Computed values

Q: What does r²SCAN give for the (010) Ag₂InSe₂S surface (Cc) (12.5 Å film)?
A: The mean distance to the nearest neighbour is 2.495 Å, the distance between the film's outermost nuclei is 11.27 Å and the shortest distance between two atoms is 2.415 Å.

Task: estimate the r²SCAN result for the (100) Ti₅IrGa₂ surface (I4/mmm) (6.8 Å film).
Answer: mean distance to the nearest neighbour 2.658 Å, distance between the film's outermost nuclei 5.154 Å and shortest distance between two atoms 2.541 Å

Task: estimate the r²SCAN result for the (10-10) surface of Ti3Nb3GeSi2 (P-62m) (17.7 Å film).
Answer: mean distance to the nearest neighbour 2.592 Å, distance between the film's outermost nuclei 16.29 Å and shortest distance between two atoms 2.512 Å

Task: estimate the HSE result for the (100) Li₂ZnSiS₄ surface (I-4) (13.8 Å film).
Answer: mean distance to the nearest neighbour 2.211 Å, distance between the film's outermost nuclei 13.79 Å and shortest distance between two atoms 2.074 Å

Q: What does r²SCAN give for the (001) Mn₆Co₅Ni surface (Immm) (12.0 Å film)?
A: The mean distance to the nearest neighbour is 2.460 Å, the distance between the film's outermost nuclei is 10.26 Å and the shortest distance between two atoms is 2.445 Å.

Q: What does r²SCAN give for the (100) AlAsO₄ surface (Cmmm) (15.0 Å film)?
A: The mean distance to the nearest neighbour is 1.802 Å, the distance between the film's outermost nuclei is 14.43 Å and the shortest distance between two atoms is 1.721 Å.

Q: What does r²SCAN give for the (10-10) Mg₂NiSi surface (P6₃/mmc) (7.1 Å film)?
A: The mean distance to the nearest neighbour is 2.454 Å, the distance between the film's outermost nuclei is 5.558 Å and the shortest distance between two atoms is 2.197 Å.

Q: What does r²SCAN give for the (001) VNi₃ surface (Pmmn) (8.7 Å film)?
A: The mean distance to the nearest neighbour is 2.409 Å, the distance between the film's outermost nuclei is 7.112 Å and the shortest distance between two atoms is 2.365 Å.

Q: What does GGA-PBEsol give for the (010) RuNi₄ surface (Immm) (7.1 Å film)?
A: The mean distance to the nearest neighbour is 2.430 Å, the distance between the film's outermost nuclei is 5.208 Å and the shortest distance between two atoms is 2.427 Å.

Task: estimate the r²SCAN result for the (11-20) Mg₄RhPd₂Au surface (R-3m) (8.9 Å film).
Answer: mean distance to the nearest neighbour 2.666 Å, distance between the film's outermost nuclei 7.111 Å and shortest distance between two atoms 2.604 Å

Task: estimate the r²SCAN result for the (10-11) surface of Bi (P63/mmc) (7.7 Å film).
Answer: mean distance to the nearest neighbour 2.983 Å, distance between the film's outermost nuclei 5.979 Å and shortest distance between two atoms 2.947 Å

Q: What does r²SCAN give for the (100) surface of Sc2Cu2Zn (P4/mbm) (3.5 Å film)?
A: The mean distance to the nearest neighbour is 2.590 Å, the distance between the film's outermost nuclei is 1.973 Å and the shortest distance between two atoms is 2.579 Å.

Q: What does r²SCAN give for the (100) BaRhPdSb₂ surface (P4/nmm) (7.0 Å film)?
A: The mean distance to the nearest neighbour is 2.785 Å, the distance between the film's outermost nuclei is 4.988 Å and the shortest distance between two atoms is 2.563 Å.

Q: What does GGA-PBEsol give for a thin (10-10)-oriented layer of HfZr₂C₃ (about 11 Å thick ({211} on the underlying cubic axes), with Si for the outermost C)?
A: The mean distance to the nearest neighbour is 2.272 Å, the height between the outermost atoms is 11.85 Å and the distance from a replaced site to the nearest atom of the rest of the film is 2.716 Å.

Q: What does r²SCAN give for the (11-20) Ti₂GaN surface (R3m) (5.9 Å film)?
A: The mean distance to the nearest neighbour is 2.144 Å, the distance between the film's outermost nuclei is 4.408 Å and the shortest distance between two atoms is 1.915 Å.

Task: estimate the r²SCAN result for the (100) SrPtAuSn₂ surface (P4/nmm) (9.4 Å film).
Answer: mean distance to the nearest neighbour 2.798 Å, distance between the film's outermost nuclei 7.986 Å and shortest distance between two atoms 2.610 Å

Task: estimate the r²SCAN result for the (11-20) Au₂SbTe surface (R-3m) (8.1 Å film).
Answer: mean distance to the nearest neighbour 2.763 Å, distance between the film's outermost nuclei 6.122 Å and shortest distance between two atoms 2.702 Å

Task: estimate the HSE06+D3 result for a sheet of Sn3S3Se2Te (Cm) (2 layers).
Answer: mean distance to the nearest neighbour 2.638 Å, height between the outermost atoms 9.658 Å and mean spacing of the layers 6.378 Å

Task: estimate the r²SCAN result for the (110) TaRuO₄ surface (I4₁md) (4.8 Å film).
Answer: mean distance to the nearest neighbour 1.881 Å, distance between the film's outermost nuclei 4.646 Å and shortest distance between two atoms 1.833 Å

Q: What does r²SCAN give for the (100) BaMgAu₂Zn surface (I-4m2) (4.3 Å film)?
A: The mean distance to the nearest neighbour is 2.732 Å, the distance between the film's outermost nuclei is 2.989 Å and the shortest distance between two atoms is 2.572 Å.

Q: What does GGA-PBEsol give for a (10-10) film of MgSc3In2 (about 9 Å thick ({211} on the underlying cubic axes), with Pb for the outermost In)?
A: The mean distance to the nearest neighbour is 2.980 Å, the height between the outermost atoms is 7.152 Å and the distance from a replaced site to the nearest atom of the rest of the film is 2.931 Å.

Task: estimate the r2SCAN+D3(BJ) result for a 2D sheet of AlSe (P6₃mc) (1 layer).
Answer: mean distance to the nearest neighbour 2.443 Å, height between the outermost atoms 4.859 Å and lattice constant a 3.739 Å

Q: What does r²SCAN give for the (101) surface of BaNiAuP (P4/nmm) (3.7 Å film)?
A: The mean distance to the nearest neighbour is 2.536 Å, the distance between the film's outermost nuclei is 2.963 Å and the shortest distance between two atoms is 2.142 Å.

Task: estimate the r²SCAN result for the (11-20) PtNiAgAl₃ surface (P3m1) (5.8 Å film).
Answer: mean distance to the nearest neighbour 2.452 Å, distance between the film's outermost nuclei 4.236 Å and shortest distance between two atoms 2.333 Å